Computed values

Q: What does HISS give for an O vacancy with added 2 H near the interface of amorphous Al2O3 on amorphous InGaZn4O7 (0.4 Å into the amorphous Al2O3 from interface 2) (remark: one site in one model; shallow levels aren't counted; the passivant doesn't stay bonded at the defect; a nearby site is lower; a lower state of another sort isn't counted; includes a wider rearrangement of the stack)?
A: The stable charge with the Fermi level at the VBM of amorphous InGaZn4O7 is 4 e and the stable charge with the Fermi level at the CBM of amorphous InGaZn4O7 is 2 e.